First-principles data

| compound | symmetry | system | method | result | experiment |
|---|---|---|---|---|---|
| Ca5Cd2O7 | R-3m | - | r2SCAN+rVV10 | crystallographic density Dx 4.76 g/cm3; signed distance to the hull of all other phases (positive above) 4 meV/atom; E_coh per atom 5.13 eV per atom | - |
| ordered Hf0.5Ti0.5O2 | Cmmm | - | r2SCAN meta-GGA | crystallographic density Dx 7.01 g/cm3; E_coh per atom 7.24 eV per atom | Hf0.5Ti0.5O2 (Pbcn): density 7.21 g/cm³ |
| Ba4Ge3O10 | C2 | - | r2SCAN meta-GGA | crystallographic density Dx 5.37 g/cm3; signed distance to the hull of all other phases (positive above) 38 meV/atom; E_coh per atom 5.39 eV per atom | - |
| Zn12NaK3O14 | Pm | - | r2SCAN+rVV10 | crystallographic density Dx 4.94 g/cm3; signed distance to the hull of all other phases (positive above) 58 meV/atom; E_coh per atom 3.71 eV per atom | - |
| ZrCeC2 | R-3m | - | r2SCAN meta-GGA | crystallographic density Dx 6.99 g/cm3; signed distance to the hull of all other phases (positive above) 124 meV/atom; E_coh per atom 6.76 eV per atom; Fermi-level density of states 0.16 per eV per atom | - |
| alpha-chromium | - | treated as non-magnetic | r2SCAN meta-GGA | crystallographic density Dx 7.63 g/cm3; E_coh per atom 3.21 eV per atom; Fermi-level density of states 0.583 per eV per atom | Cr (bcc, Im-3m): density 7.19 g/cm³ (293 K), cohesive energy 95 kcal/mol (heat of sublimation) |
| V8Al6NiMgO32 | R3 | - | r2SCAN+rVV10 | crystallographic density Dx 3.27 g/cm3; signed distance to the hull of all other phases (positive above) 134 meV/atom; E_coh per atom 5.93 eV per atom | - |
| In2Y4Se7 | P21/m | - | r2SCAN meta-GGA | crystallographic density Dx 5.03 g/cm3; signed distance to the hull of all other phases (positive above) 82 meV/atom; E_coh per atom 4.72 eV per atom | - |
| AgNa2As | Cmme | - | r2SCAN+rVV10 | crystallographic density Dx 4.15 g/cm3; signed distance to the hull of all other phases (positive above) 89 meV/atom; E_coh per atom 2.48 eV per atom | - |
| CsNi27Ge9Te18 | P-6m2 | - | r2SCAN+rVV10 | crystallographic density Dx 6.17 g/cm3; signed distance to the hull of all other phases (positive above) 52 meV/atom; E_coh per atom 4.15 eV per atom; Fermi-level density of states 0.50 per eV per atom | - |
| In14MnGeTe8Se16 | Cm | - | r2SCAN+rVV10 | crystallographic density Dx 5.03 g/cm3; signed distance to the hull of all other phases (positive above) 31 meV/atom; E_coh per atom 3.25 eV per atom | - |
| Be3SiO | C2/c | - | r2SCAN+rVV10 | crystallographic density Dx 2.06 g/cm3; signed distance to the hull of all other phases (positive above) 381 meV/atom; E_coh per atom 4.69 eV per atom | - |